First-principles data

Formula; Symmetry; Case; Method; Shortest Cl-C interatomic distance [Å]; Shortest Cl-W interatomic distance [Å]; Cl offset from the nearest ideal C position [Å]
hexagonal tungsten monocarbide; P-6m2; Cl diffusing interstitially, in its stable configuration Cl displaces C and occupies its site, at the highest-energy transition state for 3D diffusion, Cl coordinated by 4 C and 4 W; r²SCAN; 2.08; 2.08; 1.64